First-principles data

r2SCAN on r2SCAN+rVV10 geometries gives a freestanding polar orthorhombic (Pmn2_1) HfO2 (011) slab with 5 cation layers ((hkl) referred to 3.4 × 5.1 × 3.8 Å, 1 HF adsorbed on either face per 43 Å² cell, faces denoted by the polarization sense as cut) (remark: not checked against measurements; the film left that phase as it relaxed, and what it became depends on the search; rough, as the bare film leaves this phase) an E_ads per HF on the clean slab (negative if exothermic) of -2.197 eV. r2SCAN+rVV10 predicts that a substrate-free Hf0.5Zr0.5O2 film with a thickness of 8 cation layers, cut parallel to the (101) plane of the polar Pca21 crystal (polar c axis, alternating Hf and Zr planes, 1×2 supercell, 3 F⁻ adsorbed on the positive surface and 3 O replaced by F on the negative surface per 74 Å² cell) (remark: not checked against measurements; includes the effect of the field from its faces' net charge; the bare film is only metastable) has an energy change relative to the clean slab per surface charge pair added, with HF uptake and H2O release (negative if favourable) of -3.531 eV. r2SCAN on r2SCAN+rVV10 geometries gives a substrate-free ZrO2 film with a thickness of 8 cation layers, cut parallel to the (101) plane of the polar Pca21 crystal (polar c axis, 37 Å² surface cell with 2 H2O adsorbed per face and 1 H⁺ moved from the P+ face to the P− face) (remark: not checked against measurements; the bare film is only metastable) a H2O adsorption energy per cell relative to the bare film (negative = favorable) of -7.804 eV.